- PtAu [P6₃/mmc]: phonons alone in PBEsol, at 300 K 300 K mean free path of conduction electrons 16.8 nm
- PdSiS [P213]: r²SCAN net magnetization 0.00 μB per atom
- MgAl₂S₄ [P6₃mc]: r2SCAN+rVV10 splitting between the top two valence bands at the VBM 0.00 eV, smallest splitting between the lowest and next conduction bands near the conduction band minimum 0.00 eV, smallest energy separation to the next band among states near the valence band maximum 0.00 eV, average in-plane hole effective mass 1.58 mₑ
- cubic perovskite BaSnO₃: r²SCAN crystallographic density Dx 7.16 g/cm^3, decomposition energy ΔEd (compound minus competing phases) -36 meV per atom, cohesive energy per atom 5.23 eV/atom [observed: density 7.232 g/cm³ (perovskite type, X-ray cell volume)]
- Ba2(NO3)(OH)3 [P-62m]: r²SCAN optical permittivity ε_opt 2.78
- Rb₂Ca₂SbAs [P4mm]: HSE06 calculated bandgap energy 2.14 eV
- ordered InSe₀.₅S₀.₅ [R3m]: HSE06 calculated bandgap energy 1.27 eV
- AgGaSnSe₄ [I4̄], temperature: 300: Boltzmann equation in PET-MAD, on a structure that the potential relaxed and DFT didn't direction-averaged lattice thermal conductivity at 300 K from the phonon BTE with a machine-learning interatomic potential 2.54 W m-1 K-1, phonon thermal conductivity in the direction of highest conductivity at 300 K from Boltzmann transport calculations with an ML potential 2.87 W m-1 K-1, min. principal κL (300 K, BTE, MLIP) 2.37 W m-1 K-1, anisotropy factor κ_lat(max)/κ_lat(min) at T = 300 K from the BTE with MLIP force constants 1.21, mean phonon thermal conductivity κph at 300 K for isotopically pure material (Boltzmann transport, machine-learned force field) 2.56 W m-1 K-1, MLIP-BTE average phonon linewidth normalized by frequency at 300 K 2.0 %